At the r2SCAN+rVV10 level, CMg2N4Ti in No. 119 shows a ρ of 2.68 g/cm^3, an E_hull (compound itself excluded from the hull) of 163 meV per atom and a cohesive energy of 5.48 eV/atom.

At the r2SCAN+rVV10 level, iron tin arsenide (FeSnAs) in No. 31 shows a magnetization M of 0.00 μB per atom.